Calculated properties

Within DD-PBE0, a Be-for-Ge substitution in α-cristobalite GeO$_{2}$ (space group P4$_{1}$2$_{1}$2) (1 of 8 replaced) is found to have a calculated HOMO-LUMO gap of 2.922 eV, a M$_{tot}$ per cell of 2 μB and a maximum atom-resolved spin moment of 0.450 μB. the monoclinic Nb$_{2}$WMo$_{8}$ (0 0 1) surface (space group C2/m) (d$_{slab}$ = 13.6 Å) was studied in DFT-HSE06, where its calculated band gap equals 0.0 eV. Within DFT-PBEsol, a neutral vacant Hg site in tetragonal Tl$_{2}$HgSiTe$_{4}$ (space group I-42m) (32-atom supercell, referenced to the pure elements) is found to have a defect formation energy of 1.5 eV. A neutral W vacancy in Ti2WIn (space group P4/mmm) (32-atom cell, from the pure elements) was studied in vdW-DF3-opt1 (remark: doubtful: it includes the strain energy of another functional's geometry), where its defect formation energy equals 2.3 eV. A Cr-for-Ti substitution in half-Heusler TiPtGe (25% Cr doping) was studied in PBEsol+DMFT, where its largest persistent d-electron local moment in the paramagnet equals 2.945 μB and its largest instantaneous d-shell magnetic moment equals 3.378 μB. Within optB86b-vdW, the (11-20) surface of SrZn2P2 (space group P-3m1) (8.1 Å film) is found to have an electron affinity of 3.0 eV. A neutral vacant S site (site 4 of 10) in rhombohedral Ta$_{3}$NbMoS$_{10}$ (space group R3m) (45-atom supercell, referenced to the pure elements) was studied in r²SCAN+D3(BJ), where its defect formation energy equals 3.0 eV. Within SOGGA, the tetragonal BaY$_{4}$In$_{5}$ (1 1 0) surface (space group P4/mmm) (d$_{slab}$ = 10.7 Å) is found to have a work function Φ of 3.3 eV. Within HSE06+D3(BJ), Ga6TeSe2S3 (space group P3m1) is found to have a calculated largest gap near E$_{F}$ of 0.891 eV and a calculated HOMO-LUMO gap of 0.891 eV. Within PET-OMat-S (machine-learned potential), Mg4Rh2SnGe (space group P-6m2) is found to have an atomic volume of 19 Å³/atom. A Hf-for-Bi substitution in rhombohedral BiRhF$_{6}$ (space group R-3) (1 of 4 replaced) was studied in DFT-r2SCAN, where its lattice parameter a equals 5.253 Å, its lattice parameter c equals 14.83 Å, its average nearest-neighbor distance at the 6-coordinate dopant site equals 2.012 Å and its ΔV$_{atom}$/V$_{atom}$ equals 0.058 %. Within DFT-r2SCAN, rhombohedral CoSnF$_{6}$ (space group R-3) is found to have a magnetic moment per atom of 0.4 μ_B/atom. Within SOGGA, Al substituting for Si (site 1 of 3) in NbTi5Si6 (space group Immm) (1 in 12) (remark: doubtful: it includes the strain energy of another functional's geometry) is found to have a substitutional energy of 0.4 eV. A (110) film of ScPt$_{2}$In (~7 Å thick) was studied in optB86b-vdW, where its calculated band gap equals 0.0 eV. Within DFT-HSE06, ZrCu6Ga6 (space group Immm) is found to have a density of states within about 0.4 eV of the Fermi energy of 0.194 states/eV per atom. the monoclinic YWO$_{4}$ (0 1 0) surface (space group C2/c) (d$_{slab}$ = 10.9 Å) was studied in DFT-r2SCAN, where its surface energy per unit area equals 0.9 J m⁻².